First-principles data

| crystal | case | functional | remark | result |
|---|---|---|---|---|
| the aqueous cleavage of the P-O bond of PO(OH)2-OSi(OH)3 (a cluster model of phosphosilicate glass) by water | 3 further explicit waters, in pure water, an alternative to the lowest path found, direct path with no adduct | ωB97M-V/SMD//B3LYP-D4 | this method missed its lab check | Gibbs free energy barrier at 25 °C (largest rise from the reactants or any preceding minimum) 149.3 kJ mol⁻¹ |
| the aqueous cleavage of the Si-H bond of Si(GeH3)(SiH3)2-H (a cluster model of SiGe) by HF | 3 further explicit waters, etchant at 1 mol/L, associative path | ωB97M-V/SMD//B3LYP-D4 | this method missed its lab check | Gibbs free energy barrier at 25 °C (largest rise from the reactants or any preceding minimum) 90.0 kJ mol⁻¹; log₁₀(k$_{TST}$/s⁻¹) per bond (25 °C, [etchant] = 1 M) -3.0; log10 k$_{Eyring}$ (second order, per bond, k in L mol⁻¹ s⁻¹, dilute limit, 25 °C) -3.0 |
| H$_3$PO$_4$-induced splitting of Si(OSiH$_3$)(OH)$_2$-OH (SiO$_2$ model cluster) at its Si–O bond under aqueous conditions | associative attack at 1 molar etchant, with 3 more water molecules included explicitly | ωB97M-V/C-PCM//B3LYP-D4 | this method missed its lab check | Gibbs free energy barrier at 25 °C (largest rise from the reactants or any preceding minimum) 49.6 kJ mol⁻¹; log₁₀(k$_{TST}$/s⁻¹) per bond (25 °C, [etchant] = 1 M) 4.1 |
| H$_2$O$_2$-driven In–P bond oxidation involving H$_3$O⁺ in aqueous medium for a cluster mimicking InP (In(OH)$_2$(H$_2$O)-PH$_2$) | multi-step oxidation pathway, 3 extra explicit waters, 1 mol L⁻¹ pre-associated etchant | r2SCAN-D4/SMD//B3LYP-D4 | this method missed its lab check; the metal has fewer neighbors than in many solids, so may react far more easily than its film; the metal may hold too few waters; ωB97M-V's barriers on metals are below measured ones | free energy of activation ΔG$_{act}$ (25 °C, max. rise from reactants or any prior minimum, even off-path) 65.0 kJ mol⁻¹; log10 of the per-bond transition state theory rate in s⁻¹ at 25 °C with 1 M preformed etchant complex 1.4 |
| the aqueous cleavage of the Si-Si bond of Si(OH)3-SiH3 (a cluster model of silicon) by water | 4 further explicit waters, in pure water, an alternative to the lowest path found, associative path | ωB97M-V/SMD//B3LYP-D4 | this method missed its lab check | Gibbs free energy barrier at 25 °C (largest rise from the reactants or any preceding minimum) 96.1 kJ mol⁻¹ |
| aqueous cleavage of the Si-N bond of Si(OH)2-NH in the ring Si(OH)2NH(SiH2NH) (a cluster model of silicon nitride) by HF with H3O⁺ | with 3 extra water molecules treated explicitly, 1 mol L⁻¹ preassembled etchant, via an associative pathway | ωB97M-V/SMD//B3LYP-D4 | this method missed its lab check; ωB97M-V's Si-N barriers are far below those from measured etch rates | free energy of activation ΔG$_{act}$ (25 °C, max. rise from reactants or any prior minimum, even off-path) 9.1 kJ mol⁻¹; log10 of the per-bond transition state theory rate in s⁻¹ at 25 °C with 1 M preformed etchant complex 11.2 |
| cleavage of the Si–N bond of the silicon nitride cluster model Si(OH)$_3$-N(SiH$_3$)$_2$ by H$_3$PO$_4$ in aqueous solution | associative attack at 1 molar etchant, with 3 more water molecules included explicitly | r2SCAN-D4/SMD//B3LYP-D4 | this method missed its lab check; ωB97M-V's Si-N barriers are far below those from measured etch rates | Gibbs free energy barrier at 25 °C (largest rise from the reactants or any preceding minimum) 68.4 kJ mol⁻¹; log₁₀(k$_{TST}$/s⁻¹) per bond (25 °C, [etchant] = 1 M) 0.8 |
| attack by H$_2$O$_2$, with retention of its O–O bond, that ruptures the Si–O bond of a Si(OH)F$_2$-OSiH$_3$ cluster representing SiO$_2$ in aqueous medium | 3 additional explicit waters, etchant concentration 1 mol/L, associative mechanism, alternative to the lowest-energy path located | r2SCAN-D4/SMD//B3LYP-D4 | this method missed its lab check | Gibbs free energy barrier at 25 °C (largest rise from the reactants or any preceding minimum) 63.9 kJ mol⁻¹ |
| H$_3$PO$_4$-induced splitting of Y(OH)F(H$_2$O)-OY(OH)$_2$(H$_2$O) (Y$_2$O$_3$ model cluster) at its Y–O bond under aqueous conditions | pathway with the entering group first bound to the metal, at 1 M etchant with 3 more explicit waters | ωB97M-V/SMD//B3LYP-D4 | this method missed its lab check; the vibrations don't confirm a saddle; the metal has fewer neighbors than in many solids, so may react far more easily than its film; the metal may hold too few waters; ωB97M-V's barriers on metals are below measured ones; forms with a further bridge, which can be much lower, were left out | Gibbs free energy barrier at 25 °C (largest rise from the reactants or any preceding minimum) 31.1 kJ mol⁻¹; log₁₀(k$_{TST}$/s⁻¹) per bond (25 °C, [etchant] = 1 M) 7.3 |
| the aqueous cleavage of the Si-N bond of Si(NH2)3-NHSiH3 (a cluster model of silicon nitride) by water (helped by H3PO4) | 3 further explicit waters, etchant at 1 mol/L, associative path | PBE0-D3(BJ)/SMD//B3LYP-D4 | this method missed its lab check; probably overstates the barrier, as another protonated group would leave first; ωB97M-V's Si-N barriers are far below those from measured etch rates | free energy of activation ΔG$_{act}$ (25 °C, max. rise from reactants or any prior minimum, even off-path) 78.1 kJ mol⁻¹; log₁₀(k$_{TST}$/s⁻¹) per bond (25 °C, [etchant] = 1 M) -0.9 |
| Si(GeH$_3$)(SiH$_3$)(OH)-SiH$_3$ + H$_2$O$_2$ reaction in water (Si-Si bond oxidation, SiGe cluster model) | stepwise oxidative pathway, 1 M etchant, 3 added explicit waters | PBE0-D3(BJ)/SMD//B3LYP-D4 | this method missed its lab check | Gibbs free energy barrier at 25 °C (largest rise from the reactants or any preceding minimum) 91.1 kJ mol⁻¹; log₁₀(k$_{TST}$/s⁻¹) per bond (25 °C, [etchant] = 1 M) -3.2 |
| Si-O scission by HOAc (aqueous, SiO$_2$ modeled as the cluster Si(OSiH$_3$)$_3$-OH) | associative attack at 1 molar etchant, with 3 more water molecules included explicitly | PBE0-D3(BJ)/SMD//B3LYP-D4 | this method missed its lab check | Gibbs free energy barrier at 25 °C (largest rise from the reactants or any preceding minimum) 72.3 kJ mol⁻¹; log₁₀(k$_{TST}$/s⁻¹) per bond (25 °C, [etchant] = 1 M) 0.1 |
| H$_3$PO$_4$-induced splitting of SiF$_3$-OSi(OSiH$_3$)$_3$ (SiO$_2$ model cluster) at its Si–O bond under aqueous conditions | associative attack at 1 molar etchant, with 3 more water molecules included explicitly | ωB97M-V/C-PCM//B3LYP-D4 | this method missed its lab check | Gibbs free energy barrier at 25 °C (largest rise from the reactants or any preceding minimum) 52.0 kJ mol⁻¹; log₁₀(k$_{TST}$/s⁻¹) per bond (25 °C, [etchant] = 1 M) 3.7 |
| aqueous oxidation of the Si-C bond of Si(OH)3-CH2SiH3 (a cluster model of SiC or SiCO) by peracetic acid | stepwise oxidative pathway, 1 M etchant, 3 added explicit waters | LC-ωPBE-D3(BJ)/SMD//B3LYP-D4 | this method missed its lab check | Gibbs free energy barrier at 25 °C (largest rise from the reactants or any preceding minimum) 181.0 kJ mol⁻¹; log₁₀(k$_{TST}$/s⁻¹) per bond (25 °C, [etchant] = 1 M) -18.9 |
| Ge–Si bond oxidation in Ge(OH)$_3$-SiH$_3$ (SiGe model cluster) by aqueous HO$_2$⁻ | stepwise oxidative pathway, 1 M etchant, 3 added explicit waters | PBE0-D3(BJ)/SMD//B3LYP-D4 | this method missed its lab check; ωB97M-V's barriers for Ge and SiGe are far above those from measured etch rates | Gibbs free energy barrier at 25 °C (largest rise from the reactants or any preceding minimum) 68.7 kJ mol⁻¹; log₁₀(k$_{TST}$/s⁻¹) per bond (25 °C, [etchant] = 1 M) 0.8 |
| aqueous Si–N bond hydrolysis in the silicon nitride model cluster Si(OH)$_3$-NH$_2$ with assistance from H$_2$PO$_4$⁻ | 3 additional explicit waters, etchant concentration 1 mol/L, associative mechanism, alternative to the lowest-energy path located | PBE0-D3(BJ)/SMD//B3LYP-D4 | this method missed its lab check; ωB97M-V's Si-N barriers are far below those from measured etch rates | Gibbs free energy barrier at 25 °C (largest rise from the reactants or any preceding minimum) 55.7 kJ mol⁻¹ |
| the aqueous cleavage of the Si-O bond of Si(OSiH3)(OH)2-OSiH3 (a cluster model of SiO2) by HF | 4 further explicit waters, etchant at 1 mol/L, associative path | ωB97M-V/C-PCM//B3LYP-D4 | this method missed its lab check | Gibbs free energy barrier at 25 °C (largest rise from the reactants or any preceding minimum) 69.3 kJ mol⁻¹; log₁₀(k$_{TST}$/s⁻¹) per bond (25 °C, [etchant] = 1 M) 0.6 |
| aqueous cleavage of the Si-O bond of Si(OSi(OH)3)(OH)2-OSi(OH)3 (a cluster model of SiO2) by H3PO4 | associative attack at 1 molar etchant, with 3 more water molecules included explicitly | ωB97M-V/SMD//B3LYP-D4 | this method missed its lab check | Gibbs free energy barrier at 25 °C (largest rise from the reactants or any preceding minimum) 63.3 kJ mol⁻¹; log₁₀(k$_{TST}$/s⁻¹) per bond (25 °C, [etchant] = 1 M) 1.7; log10 k$_{Eyring}$ (second order, per bond, k in L mol⁻¹ s⁻¹, dilute limit, 25 °C) 1.7 |
| Si–N bond-breaking reaction between HF$_2$⁻ and a cluster mimicking silicon nitride (Si(NH$_2$)$_2$F-NHSiH$_3$) under aqueous conditions | associative attack at 1 molar etchant, with 6 more water molecules included explicitly | ωB97M-V/C-PCM//B3LYP-D4 | this method missed its lab check; probably overstates the barrier, as another protonated group would leave first; ωB97M-V's Si-N barriers are far below those from measured etch rates | Gibbs free energy barrier at 25 °C (largest rise from the reactants or any preceding minimum) 56.4 kJ mol⁻¹; log₁₀(k$_{TST}$/s⁻¹) per bond (25 °C, [etchant] = 1 M) 2.9 |
| water-induced In–P bond scission in aqueous In(OH)$_2$(H$_2$O)-PH$_2$ (a molecular model of InP) | hydrolytic cleavage in neat water with 3 additional explicit waters | ωB97M-V/SMD//B3LYP-D4 | this method missed its lab check; rough, as its top isn't a saddle; the metal has fewer neighbors than in many solids, so may react far more easily than its film; the metal may hold too few waters; ωB97M-V's barriers on metals are below measured ones | Gibbs free energy barrier at 25 °C (largest rise from the reactants or any preceding minimum) 98.6 kJ mol⁻¹; log₁₀(k$_{TST}$/s⁻¹) per bond (pure H₂O, 25 °C) -4.5 |
| aqueous cleavage of the Si-O bond of Si(CH3)3-OSi(OH)3 (a cluster model of a silylated oxide or low-k film) by HF with H3PO4 | direct reaction with 1 M pre-associated etchant without forming an adduct, 3 extra explicit solvent waters | ωB97M-V/C-PCM//B3LYP-D4 | this method missed its lab check | Gibbs free energy barrier at 25 °C (largest rise from the reactants or any preceding minimum) 102.6 kJ mol⁻¹; log10 of the per-bond transition state theory rate in s⁻¹ at 25 °C with 1 M preformed etchant complex -5.2 |
| aqueous SiF$_3$-H + OH⁻ reaction (Si-H bond broken) | 3 additional explicit waters, etchant concentration 1 mol/L, associative mechanism, alternative to the lowest-energy path located | ωB97M-V/SMD//B3LYP-D4 | this method missed its lab check; rough, as a constrained structure stands in for a saddle | Gibbs free energy barrier at 25 °C (largest rise from the reactants or any preceding minimum) 97.8 kJ mol⁻¹ |
| H$_3$O⁺-assisted Si–O bond cleavage by HF in the low-k organosilicate cluster model Si(CH$_3$)$_2$(OH)-OSi(OH)$_3$ in aqueous solution | microsolvated by 3 additional H2O, c(preassociated etchant) = 1 mol/L, competing associative path, not the lowest path found | ωB97M-V/C-PCM//B3LYP-D4 | this method missed its lab check | Gibbs free energy barrier at 25 °C (largest rise from the reactants or any preceding minimum) 89.8 kJ mol⁻¹ |
| HF-induced splitting of Zr(OH)$_2$F-OZr(OH)$_3$ (ZrO$_2$ model cluster) at its Zr–O bond with H$_3$O⁺ as co-reactant under aqueous conditions | 1 M pre-complexed etchant, +3 explicit H2O, new metal-ligand bond forms first | r2SCAN-D4/SMD//B3LYP-D4 | this method missed its lab check; the metal has fewer neighbors than in many solids, so may react far more easily than its film; the metal may hold too few waters; ωB97M-V's barriers on metals are below measured ones; forms with a further bridge, which can be much lower, were left out | Gibbs free energy barrier at 25 °C (largest rise from the reactants or any preceding minimum) 52.9 kJ mol⁻¹; log10 of the per-bond transition state theory rate in s⁻¹ at 25 °C with 1 M preformed etchant complex 3.5 |
| aqueous cleavage of the Si-N bond of SiCl(OH)2-NHSiH3 (a cluster model of nitride with leftover Cl) by HF with H3O⁺ | with 3 extra water molecules treated explicitly, 1 mol L⁻¹ preassembled etchant, via an associative pathway | LC-ωPBE-D3(BJ)/SMD//B3LYP-D4 | this method missed its lab check; ωB97M-V's Si-N barriers are far below those from measured etch rates | Gibbs free energy barrier at 25 °C (largest rise from the reactants or any preceding minimum) 47.9 kJ mol⁻¹; log10 of the per-bond transition state theory rate in s⁻¹ at 25 °C with 1 M preformed etchant complex 4.4 |
| water-induced Si–N bond scission in aqueous Si(CH$_3$)(OH)$_2$-NHSiH$_3$ (a molecular model of SiCN) | alternative associative route rather than the lowest found, in neat water with 3 additional explicit waters | r2SCAN-D4/SMD//B3LYP-D4 | this method missed its lab check; ωB97M-V's Si-N barriers are far below those from measured etch rates | Gibbs free energy barrier at 25 °C (largest rise from the reactants or any preceding minimum) 90.3 kJ mol⁻¹ |
| attack by H$_2$O$_2$, with retention of its O–O bond, that ruptures the Al–O bond of an Al(OH)$_2$(H$_2$O)-OAl(OH)$_2$(H$_2$O) cluster representing Al$_2$O$_3$ in aqueous medium | pathway with the entering group first bound to the metal, at 1 M etchant with 3 more explicit waters | LC-ωPBE-D3(BJ)/SMD//B3LYP-D4 | this method missed its lab check; the metal has fewer neighbors than in many solids, so may react far more easily than its film; the metal may hold too few waters; ωB97M-V's barriers on metals are below measured ones; forms with a further bridge, which can be much lower, were left out | Gibbs free energy barrier at 25 °C (largest rise from the reactants or any preceding minimum) 55.3 kJ mol⁻¹; log₁₀(k$_{TST}$/s⁻¹) per bond (25 °C, [etchant] = 1 M) 3.1 |
| the aqueous cleavage of the Zn-O bond of Zn(OH)(H2O)2-OIn(OH)2(H2O) (a cluster model of an oxide of In, Ga, Zn or Sn, such as IGZO or ITO) by acid hydrolysis with H3O⁺ | 3 further explicit waters, etchant at 1 mol/L, hydrolysis | ωB97M-V/C-PCM//B3LYP-D4 | this method missed its lab check; the metal has fewer neighbors than in many solids, so may react far more easily than its film; the metal may hold too few waters; ωB97M-V's barriers on metals are below measured ones; forms with a further bridge, which can be much lower, were left out | Gibbs free energy barrier at 25 °C (largest rise from the reactants or any preceding minimum) 34.3 kJ mol⁻¹; log₁₀(k$_{TST}$/s⁻¹) per bond (25 °C, [etchant] = 1 M) 6.8 |
| Si-Si bond oxidation in an aqueous medium with HO$_2$⁻ as the oxidant (silicon represented by a SiH$_2$(OH)-Si(OH)$_3$ cluster) | microsolvated by 3 additional H2O, etchant at 1 M, multistep oxidative route, not the lowest identified | LC-ωPBE-D3(BJ)/SMD//B3LYP-D4 | this method missed its lab check | Gibbs free energy barrier at 25 °C (largest rise from the reactants or any preceding minimum) 65.5 kJ mol⁻¹ |
| aqueous Si–N bond hydrolysis in the silicon nitride model cluster SiF$_3$-NHSiH$_3$ with assistance from H$_2$PO$_4$⁻ | associative attack at 1 molar etchant, with 3 more water molecules included explicitly | LC-ωPBE-D3(BJ)/SMD//B3LYP-D4 | this method missed its lab check; ωB97M-V's Si-N barriers are far below those from measured etch rates | Gibbs free energy barrier at 25 °C (largest rise from the reactants or any preceding minimum) 51.1 kJ mol⁻¹; log₁₀(k$_{TST}$/s⁻¹) per bond (25 °C, [etchant] = 1 M) 3.8 |
| aqueous cleavage of the Si-O bond of Si(CH3)(OCH3)(CH2OC(O)(C(CH3)(=CH2)))-OCH3 by OH⁻ | associative attack at 1 molar etchant, with 3 more water molecules included explicitly | ωB97M-V/C-PCM//B3LYP-D4 | this method missed its lab check | Gibbs free energy barrier at 25 °C (largest rise from the reactants or any preceding minimum) 55.9 kJ mol⁻¹; log₁₀(k$_{TST}$/s⁻¹) per bond (25 °C, [etchant] = 1 M) 3.0 |
| low-k OSG hydrolysis in water with HF assisting (cluster Si(OSiH$_3$)$_2$(CH$_3$)-OSiH$_3$, Si-O bond broken) | direct reaction in 1 M etchant without forming an adduct, 3 extra explicit solvent waters | LC-ωPBE-D3(BJ)/SMD//B3LYP-D4 | this method missed its lab check | Gibbs free energy barrier at 25 °C (largest rise from the reactants or any preceding minimum) 100.6 kJ mol⁻¹; log₁₀(k$_{TST}$/s⁻¹) per bond (25 °C, [etchant] = 1 M) -4.8 |